DFT results

monoclinic Al5GaP4As2 (Cm) (under biaxial strain of +2% in the (001) plane, other dimensions fixed) was studied in DFT-PBEsol, where its hole mass (harmonic mean over directions) equals 0.320 m_e, its energy relative to the unstrained cell equals 9.581 meV/atom and its mean in-plane stress, positive in tension equals 3.513 GPa.
rhombohedral Ga6InN7 (R3m) (-1.5% uniaxial deformation along [1-100], cell otherwise fixed) was studied in DFT-PBEsol, where its hole mass (harmonic mean over directions) equals 0.529 m_e, its energy relative to the unstrained cell equals 2.894 meV/atom and its uniaxial stress, positive in tension equals -5.007 GPa.
trigonal TlSrO6Br (P312) (at the lattice parameters of SrTlO6I) was studied in MS2 (remark: doubtful), where its hole mass (harmonic mean over directions) equals 7.514 m_e.
cubic SrO (Pm-3m) was studied in AK13, where its hole mass (harmonic mean over directions) equals 0.876 m_e.
Within DFT-PBEsol, YAlGeO5 (Pbam) (+2.25% shear strain between [100] and [001]) (remark: doubtful) is found to have a hole mass (harmonic mean over directions) of 1.296 m_e.
Within TASK, monoclinic SnMgN2 (Cm) (remark: doubtful) is found to have a hole mass (harmonic mean over directions) of 1.555 m_e.
Within r2SCAN+D4, monoclinic C18H16O4S2 (P2_1/c) (P = 4 GPa) is found to have a hole mass (harmonic mean over directions) of 2.005 m_e.
BaSc2S4O12 (P-1) (on the lattice of BaSc2Se4O12) was studied in mBEEF (remark: doubtful), where its hole mass (harmonic mean over directions) equals 2.308 m_e.